DFT results

C on O's site next to Nb on Hf's site in monoclinic HfO2 (space group P21/c) (charge +3, on the O site with 3 Hf at 2.04 to 2.14 Å) was studied in DFT (r2SCAN) (remark: such values missed their lab check), where its initial-state O 1s BE shift vs. pristine bulk (one atom, 3.4 Å from defect center) equals 0.51 eV, its initial-state O 1s BE shift vs. pristine bulk (one atom, 3.8 Å from defect center) equals 0.56 eV, its initial-state O 1s BE shift vs. pristine bulk (one atom, 3.9 Å from defect center) equals 0.45 eV, its initial-state O 1s ΔBE referenced to the defect-free host (1 atom, distance to defect center 4.1 Å, algebraic minimum over 2 nonequivalent sites at that distance) equals 0.66 eV and its initial-state O 1s core-level binding energy shift relative to the pristine crystal for an atom 4.1 Å from the defect center (higher value of 2 inequivalent site types at that distance) equals 0.88 eV.